DFT results

At the r²SCAN level, orthorhombic CuYSrSe₃ (space group Cmcm) shows a polaronic hole mass of 1.1 m_e.
According to r²SCAN, tetragonal Ca₂OTe (space group P4/nmm) has a polaronic hole mass of 1.9 m_e.
According to r²SCAN, tetragonal BeCN₂ (space group I4̄m2) has a polaronic hole mass of 1.3 m_e.
At the r²SCAN level, monoclinic TiHfO₄ (space group P2/c) shows a polaronic hole mass of 4.9 m_e.
According to r2SCAN+rVV10 and r2SCAN, monoclinic ZnCdSe₂ (space group Cm) has a polaronic hole mass of 0.55 m_e.
According to r²SCAN, orthorhombic CrMgSr₂N₄ (space group Pmmn) has a polaronic hole mass of 3.4 m_e.
At the r²SCAN level, Cu2Ga2TeS3 (space group C2) shows a polaronic hole mass of 0.59 m_e.
According to r²SCAN, orthorhombic Ge₂ON₂ (space group Cmc2₁) has a polaronic hole mass of 4.6 m_e.